DFT results

InGaZnO4 (amorphous, low density, 5.24 g/cm³), O atom (bonded to 2 Ga and 1 Zn; 3.67 Å from the defect) at interstitial H (charge +1; as a hydroxyl; nearest metals In at 2.6 Å, Zn at 2.6 Å, Ga at 2.7 Å, In at 2.8 Å and Zn at 2.8 Å) | DFT (r2SCAN) (remark: not checked against measurements; a learned potential made the glass; without the cell's charged background, about 0.2 eV higher per unit of positive charge; with the core hole its sign may differ) | initial-state O 1s core-level binding energy shift relative to the O average in the defect-free film: -0.46 eV | initial-state contribution to the O 1s binding energy shift, referenced to the same atom with no defect present: 0.15 eV